Simulation summary

monoclinic HfO2 (space group P21/c), W on Hf's site next to interstitial H, charge -1, spin 1, about C1 symmetry, nucleus: O with 3 Hf at 2.07 to 2.16 Å and 1 W at 2.67 Å, 2.67 Å from the atom with the most spin by PBEsol on HSE06 geometries -> isotropic ¹⁷O hyperfine constant A_iso -20.0 MHz, anisotropic ¹⁷O hyperfine coupling constant b (A∥ = a + 2b) -3.18 MHz, ¹⁷O nuclear quadrupole coupling e²Qq/h 0.34 MHz, spin density integrated over the atom's Voronoi cell 0.067 electrons